DFT results

When BaTb2Se4 (Pnma) is calculated with r²SCAN (remark: 4f levels left out), the calculated band gap is 1.8 eV.

When K12Au5Bi (Immm) is calculated with r²SCAN (remark: the magnetic order is undecided), the largest atomic moment is 0.07 μB, the magnetisation is 0.02 T and the size of the spin polarisation at Fermi level is 29 %.